- monoclinic Ag1 S1 (C2/c): GGA-PBEsol closest atom–atom distance 2.412 angstrom
- monoclinic Cu1 Ga1 S1 Se1 (Cc): GGA-PBE closest atom–atom distance 2.295 angstrom
- KSb2 (C2/m): r²SCAN closest atom–atom distance 2.848 angstrom
- monoclinic Ge1 Hf1 O7 Sc2 (Cm): r²SCAN closest atom–atom distance 1.722 angstrom
- TaReSi4 (C2/m): GGA-PBE closest atom–atom distance 2.634 angstrom
- monoclinic Ge1 Si3 Ti2 (P2/c): GGA-PBEsol closest atom–atom distance 2.523 angstrom
- Ti2SiGe (C2/m): GGA-PBE closest atom–atom distance 2.588 angstrom
- monoclinic Fe2 Ge1 S2 Se1 (Pc): GGA-PBEsol closest atom–atom distance 2.129 angstrom
- monoclinic Mg5 O6 Zn1 (C2/m): GGA-PBEsol closest atom–atom distance 2.088 angstrom
- monoclinic Cs4 F5 Rb1 (C2/m): GGA-PBE closest atom–atom distance 2.936 angstrom
- monoclinic Ge4 S2 Se1 Te1 (Cm): GGA-PBEsol closest atom–atom distance 2.467 angstrom
- monoclinic Ag3 Bi1 In2 O6 (C2/m): GGA-PBEsol closest atom–atom distance 2.057 angstrom
- InGaAlP3 (Cm): GGA-PBE closest atom–atom distance 2.377 angstrom
- monoclinic Cd4 S1 Se1 Te2 (Cm): GGA-PBEsol closest atom–atom distance 2.521 angstrom
- monoclinic Ca3 Mn1 O4 (C2/m): GGA-PBEsol closest atom–atom distance 2.275 angstrom
- monoclinic BiSb (bismuth antimonide) (P2/c): GGA-PBEsol closest atom–atom distance 2.929 angstrom
- arsenopyrite (iron sulfarsenide): LDA closest atom–atom distance 2.147 angstrom
- CaGa2C2 (P2/m): GGA-PBE closest atom–atom distance 1.980 angstrom
- monoclinic Al3 As3 Ga1 In2 P3 (Cm): r²SCAN closest atom–atom distance 2.359 angstrom
- monoclinic Cs1 Ga2 Rb1 S4 (C2): GGA-PBE closest atom–atom distance 2.324 angstrom
- monoclinic Nb1 Re1 Si4 (C2/m): GGA-PBE closest atom–atom distance 2.634 angstrom
- monoclinic Nb1 O5 V1 (Cm): GGA-PBE closest atom–atom distance 1.596 angstrom
- monoclinic Al1 As1 Ga1 P1 (Cm): r²SCAN closest atom–atom distance 2.361 angstrom
- monoclinic Co1 Mo2 S4 (C2/m): GGA-PBE closest atom–atom distance 2.308 angstrom